Na$_2$PtO$_3$ (No. 12) by DFT (r2SCAN) => density ρ 7.16 g/cm3, energy relative to competing phases 6 meV per atom, cohesive energy 4.06 eV/atom